PBEsol on r²SCAN geometries predicts that Mn hopping between interstitial positions in W2N (space group I41/amd) (remark: not checked against measurements; the host's order may not be its lowest) has a migration barrier (in all three dimensions) of 0.93 eV and a solution energy at the highest saddle (against bulk Mn) of 5.59 eV.

RPBE predicts that diffusion of the Al self-interstitial along the coincidence interface of RuAl(110) with Ti(0001) (matched at 10:18 surface cells, rotated by 5.3°, Ti strained by -2.2% and -4.2%) (remark: the same calculation in r2SCAN missed its lab check; an idealized interface; metastable, as the host can rebuild around the defect; a path might leave an antisite behind; may depend on the cell's width) has a migration barrier (along [001]) of 2.02 eV and a migration barrier (along [1-10]) of 2.02 eV.

RPBE on r²SCAN geometries gives vacancy-mediated Zn diffusion in Mo3Al (space group Pm-3n) (on Mo's site, paired with a vacancy of Mo) (remark: not checked against measurements; an upper bound; activation energies built on it missed their lab check) a migration barrier (in all three dimensions) of 3.23 eV and a top of the highest hop in which the guest moves (above the lowest guest-vacancy pair) of 1.68 eV.

optB86b-vdW on r²SCAN geometries predicts that Sb migration by the vacancy mechanism in TiC (space group Fm-3m) (on Ti's site, paired with a vacancy of Ti) (remark: not checked against measurements; a lower path may be missing; activation energies built on it missed their lab check) has a migration barrier (in all three dimensions) of 5.16 eV and a top of the highest hop in which the guest moves (above the lowest guest-vacancy pair) of 5.09 eV.

PBEsol on r²SCAN geometries predicts that vacancy-mediated Ca diffusion in CuAl2 (space group I4/mcm) (on Al's site, paired with a vacancy of Al) (remark: not checked against measurements; an upper bound; activation energies built on it missed their lab check) has a migration barrier (within the (110) plane) of 1.95 eV, a upper bound on the migration barrier (in all three dimensions) of 2.38 eV and a top of the highest hop in which the guest moves (above the lowest guest-vacancy pair) of 1.43 eV.

r2SCAN predicts that vacancy-mediated Os diffusion in NbC (space group Fm-3m) (on Nb's site, paired with a vacancy of Nb) (remark: not checked against measurements; activation energies built on it missed their lab check) has a migration barrier (in all three dimensions) of 4.24 eV and a top of the highest hop in which the guest moves (above the lowest guest-vacancy pair) of 2.95 eV.

RPBE on r²SCAN geometries predicts that vacancy-mediated Ge diffusion in RuTi (space group Pm-3m) (on Ru's site, paired with a vacancy of Ru) (remark: not checked against measurements; an upper bound; activation energies built on it missed their lab check) has a migration barrier (in all three dimensions) of 3.99 eV and a top of the highest hop in which the guest moves (above the lowest guest-vacancy pair) of 2.90 eV.

RPBE on r²SCAN geometries predicts that Sn hopping between interstitial positions in ZrC (space group Fm-3m) (remark: not checked against measurements) has a migration barrier (in all three dimensions) of 3.66 eV, a solution energy at the highest saddle (against bulk Sn) of 11.96 eV, an energy of the true interstitial above the lowest form, where it takes a host atom's site of 2.20 eV and a migration barrier as a true interstitial, never resting on a host atom's site of 1.46 eV.

r2SCAN predicts that Al migration by the vacancy mechanism in Al (space group Fm-3m) (self-diffusion) (remark: not checked against measurements) has a migration barrier (in all three dimensions) of 0.78 eV.

PBEsol on r²SCAN geometries gives Zn migration by the vacancy mechanism in Os (space group P63/mmc) (on Os's site, paired with a vacancy of Os) (remark: not checked against measurements) a migration barrier (within the (001) plane) of 3.05 eV, a upper bound on the migration barrier (in all three dimensions) of 3.14 eV, a top of the highest hop in which the guest moves (above the lowest guest-vacancy pair) of 0.99 eV and a solute-vacancy binding energy (positive if they attract) of 0.44 eV.

optB86b-vdW on r²SCAN geometries predicts that vacancy-mediated Na diffusion in MoC (space group P-6m2) (on Mo's site, paired with a vacancy of Mo) (remark: not checked against measurements; activation energies built on it missed their lab check) has a migration barrier (within the (001) plane) of 3.42 eV, a upper bound on the migration barrier (in all three dimensions) of 3.85 eV and a top of the highest hop in which the guest moves (above the lowest guest-vacancy pair) of 1.36 eV.

HSE06 gives Au hopping between interstitial positions in MgO (path: the lowest for long-range travel, charge -1) (remark: not checked against measurements) a migration barrier of 0.99 eV.

RPBE on r²SCAN geometries gives Cr migration by the interstitial mechanism in TiTaN2 (space group I41/amd) (an ordered alloy) (remark: not checked against measurements) a migration barrier (along [100]) of 0.70 eV, a migration barrier (in all three dimensions) of 0.81 eV and a solution energy at the highest saddle (against bulk Cr) of 6.69 eV.

PBEsol on r²SCAN geometries gives Re migration by the vacancy mechanism in ZrB2 (space group P6/mmm) (on Zr's site, paired with a vacancy of Zr) (remark: not checked against measurements; activation energies built on it missed their lab check) a migration barrier (within the (001) plane) of 6.23 eV, a upper bound on the migration barrier (in all three dimensions) of 8.61 eV and a top of the highest hop in which the guest moves (above the lowest guest-vacancy pair) of 6.23 eV.

RPBE gives diffusion of the pair of substitutional S and a vacancy on Si sites in bulk C54 TiSi2 (remark: the same calculation in r2SCAN missed its lab check) a migration barrier of 0.88 eV.

PBEsol on r²SCAN geometries predicts that Be migration by the vacancy mechanism in ScAl (space group Pm-3m) (on Sc's site, paired with a vacancy of Sc) (remark: not checked against measurements; the whole cell distorts, so it may depend on the cell's size; an upper bound; activation energies built on it missed their lab check) has a migration barrier (in all three dimensions) of 1.62 eV and a top of the highest hop in which the guest moves (above the lowest guest-vacancy pair) of 1.29 eV.

r2SCAN gives F hopping between interstitial positions in CdTe (path: the lowest for long-range travel, charge -1) (remark: not checked against measurements) a migration barrier of 0.97 eV, a migration volume (positive if pressure raises the barrier) of -3.1 Å³, a slope of the migration barrier with tensile biaxial strain in the (001) plane (minimum over orientations) of -25 meV/%, a slope of the migration barrier with tensile biaxial strain in the (001) plane (maximum over orientations) of 20 meV/%, a slope of the migration barrier with tensile strain under uniaxial stress along [110] (minimum over orientations) of -40 meV/% and a slope of the migration barrier with tensile strain under uniaxial stress along [110] (maximum over orientations) of 16 meV/%.

optB86b-vdW on r²SCAN geometries gives Nb hopping between interstitial positions in IrSi (space group Pnma) (axes b < a < c) (remark: not checked against measurements) a migration barrier (along [010]) of 1.62 eV, a migration barrier (in all three dimensions) of 1.86 eV, a solution energy at the highest saddle (against bulk Nb) of 3.64 eV, an energy of the true interstitial above the lowest form, where it takes a host atom's site of 0.93 eV and a migration barrier as a true interstitial, never resting on a host atom's site of 0.68 eV.

RPBE on r²SCAN geometries gives Ga hopping between interstitial positions in MoP (space group P-6m2) (remark: not checked against measurements) a migration barrier (within the (001) plane) of 0.76 eV, a migration barrier (in all three dimensions) of 0.86 eV and a solution energy at the highest saddle (against bulk Ga) of 6.26 eV.

RPBE on r²SCAN geometries gives Ge migration by the vacancy mechanism in NbAl3 (space group I4/mmm) (on Al's site, paired with a vacancy of Al) (remark: not checked against measurements; activation energies built on it missed their lab check) a migration barrier (within the (001) plane) of 1.05 eV, a upper bound on the migration barrier (in all three dimensions) of 1.34 eV and a top of the highest hop in which the guest moves (above the lowest guest-vacancy pair) of 0.83 eV.

r2SCAN gives diffusion of the interstitial C along the coincidence interface of tetragonal MoSi2(110) with bcc Ta(110) (matched at 3:7 surface cells, rotated by 24.7°, Ta strained by 1.4% and -3.1%) (remark: this method missed its lab check; an idealized interface; the defect probably lies lower away from the interface) a migration barrier (along [-111]) of 1.42 eV, a migration barrier (in the plane, perpendicular to [-111]) of 1.42 eV, a migration barrier in the easiest direction minus the bulk's of 0.90 eV and a migration barrier in the easiest direction minus the bulk's, plus the segregation energy of -4.01 eV.

r2SCAN gives diffusion of the pair of substitutional Cu and a vacancy on Ti sites along the Σ13 (510)[001] symmetric tilt grain boundary in rock-salt TiN (remark: not checked against measurements) a migration barrier (along [001]) of 2.78 eV, a migration barrier (along [1-50]) of 3.68 eV, a migration barrier in the easiest direction minus the bulk's of -0.13 eV and a migration barrier in the easiest direction minus the bulk's, plus the segregation energy of -1.55 eV.

optB86b-vdW on r²SCAN geometries gives vacancy-mediated Ga diffusion in NbSi2 (space group P6222) (on Si's site, paired with a vacancy of Si) (remark: not checked against measurements; activation energies built on it missed their lab check) a migration barrier (within the (001) plane) of 0.73 eV, a upper bound on the migration barrier (in all three dimensions) of 0.79 eV and a top of the highest hop in which the guest moves (above the lowest guest-vacancy pair) of 0.54 eV.

PBEsol predicts that diffusion of the pair of substitutional Cl and a vacancy on Ir sites along the Σ5 (310)[001] symmetric tilt grain boundary in CsCl-type IrAl (remark: not checked against measurements; a path might leave an antisite behind; a lower path may exist) has a migration barrier (along [1-30]) of 5.29 eV, a migration barrier in the easiest direction minus the bulk's of -2.12 eV and a migration barrier in the easiest direction minus the bulk's, plus the segregation energy of -3.41 eV.

optB86b-vdW on r²SCAN geometries predicts that Os migration by the vacancy mechanism in Ti2AlN (space group P63/mmc) (on Al's site, paired with a vacancy of Al) (remark: not checked against measurements; activation energies built on it missed their lab check) has a migration barrier (within the (001) plane) of 0.98 eV and a top of the highest hop in which the guest moves (above the lowest guest-vacancy pair) of 0.98 eV.

RPBE on r²SCAN geometries gives vacancy-mediated Hf diffusion in Ru2Al3 (space group I4/mmm) (on Al's site, paired with a vacancy of Al) (remark: not checked against measurements; a lower, disordered structure isn't counted; an upper bound; activation energies built on it missed their lab check) a migration barrier (within the (001) plane) of 1.30 eV, a upper bound on the migration barrier (in all three dimensions) of 3.51 eV and a top of the highest hop in which the guest moves (above the lowest guest-vacancy pair) of 0.95 eV.

RPBE on r²SCAN geometries gives vacancy-mediated Bi diffusion in Ni3Si (space group Pm-3m) (starting from Bi on Ni's site and a vacancy of Ni, whose lowest pair has Bi moved to Si's site) (remark: not checked against measurements; an upper bound; activation energies built on it missed their lab check) a migration barrier (in all three dimensions) of 2.10 eV and a top of the highest hop in which the guest moves (above the lowest guest-vacancy pair) of 1.20 eV.

r2SCAN predicts that Sb hopping between interstitial positions in NiSi (space group Pnma) (axes b < a < c) (remark: not checked against measurements) has a migration barrier (along [010]) of 1.94 eV, a migration barrier (in all three dimensions) of 2.42 eV and a solution energy at the highest saddle (against bulk Sb) of 6.75 eV.

RPBE on r²SCAN geometries gives vacancy-mediated Pd diffusion in MoN (space group Pnma) (on Mo's site, paired with a vacancy of Mo, axes b < c < a) (remark: not checked against measurements; the perfect host can distort, which makes this less sure; a structure wasn't relaxed in its final electronic state; activation energies built on it missed their lab check) a migration barrier (along [010]) of 2.54 eV, a upper bound on the migration barrier (in all three dimensions) of 2.69 eV and a top of the highest hop in which the guest moves (above the lowest guest-vacancy pair) of 0.67 eV.

RPBE on r²SCAN geometries gives vacancy-mediated vanadium diffusion in RhSi (space group Pnma) (on Rh's site, paired with a vacancy of Rh, axes b < a < c) (remark: not checked against measurements; an upper bound; activation energies built on it missed their lab check) a migration barrier (along [010]) of 2.69 eV, a upper bound on the migration barrier (within the (001) plane) of 2.76 eV, a upper bound on the migration barrier (in all three dimensions) of 3.15 eV and a top of the highest hop in which the guest moves (above the lowest guest-vacancy pair) of 1.95 eV.

HSE06 predicts that Cr hopping between interstitial positions in anatase (TiO2) (path: the lowest for long-range travel, charge +3) (remark: not checked against measurements) has a migration barrier of 1.18 eV.

PBEsol on r²SCAN geometries predicts that Sn hopping between interstitial positions in TaB2 (space group P6/mmm) (remark: not checked against measurements) has a migration barrier (within the (001) plane) of 2.02 eV, a solution energy at the highest saddle (against bulk Sn) of 15.53 eV, an energy of the true interstitial above the lowest form, where it takes a host atom's site of 1.45 eV and a migration barrier as a true interstitial, never resting on a host atom's site of 3.54 eV.